Simulation summary

tetragonal LaRhPdSbAs [P4/nmm, tetragonal], neutral V_{Rh} defect, supercell of 30 atoms by rev-vdW-DF2 -> average DOS within approximately ±0.4 eV of the Fermi level 0.434 states/eV per atom
trigonal ZrNb₃CN₃ [P3m1, trigonal], (112̄0) slab, film thickness 4.6 Å by DFT (PBEsol) -> E_vac − E_F 3.87 eV
ScZrSe [P4/nmm] by r2SCAN meta-GGA -> atomic volume 21.8 Å^3/atom
trigonal In₂PSb [P3̄m1, trigonal], neutral V_{Sb} defect (site 1 of 2), supercell of 36 atoms by HSE06 hybrid DFT -> average DOS within approximately ±0.4 eV of the Fermi level 0.323 states/eV per atom
tetragonal U₂Pt₂In [P4₂/mnm, tetragonal], (100) slab, film thickness 7.4 Å by DFT (PBEsol) -> avg. NN distance r_NN 2.641 Å, film thickness (nucleus to nucleus) 6.166 Å, smallest interatomic separation 2.471 Å
Ca3CoMnO6 [R-3c], neutral Co vacancy, 44-atom cell by r2SCAN meta-GGA -> M_tot per cell 23 μB, largest single-site spin moment (m_max) 2.868 μB
SnGe3CSi7 [Cm] by PET-OMat-S (machine-learned potential) -> G_H 45.54 GPa, modulus of elasticity (Hill average) 114.2 GPa, frequency of the highest optical mode at Γ in the computed cell 660.5 1/cm, ΔH_mix relative to SnGe₄Si₇ (Cm) and SnC₄Si₇ (Cm) 84.13 meV atom⁻¹, Hill-averaged Poisson ratio 0.255, H_V (empirical estimate) 6.876 GPa
orthorhombic Ti₃SiO [Cmcm, orthorhombic], Br_{O} defect, site fraction 1/6 by HSE06 hybrid DFT (remark: doubtful: it includes the strain energy of another functional's geometry) -> energy of substitution 7.30 eV